{"formula": "Te3Ti", "sg": "#11", "xc": "r2SCAN+rVV10", "mass density [g/cm³]": 6.56, "formation energy with respect to competing phases [meV per atom]": 40, "cohesive energy E_c [eV per atom]": 3.69, "DOS at the Fermi level [per eV per atom]": 0.34}
{"formula": "CoGa5Tb", "sg": "#123", "case": "spin-unpolarized", "xc": "r2SCAN", "mass density [g/cm³]": 7.94, "DOS at the Fermi level [per eV per atom]": 0.257}